hexagonal C(0001) on a hexagonal ScTe(10-11) substrate
functional: r²SCAN+rVV10
work of separation per unit area: 0.263 J m⁻²
shortest distance across the interface: 2.47 Å
Φ(C) − Φ(ScTe): 0.675 eV

Al2Si8C9O (P21)
functional: r²SCAN+rVV10, for its lowest face
E_surf: 2.42 J m⁻²
surface IP: 5.23 eV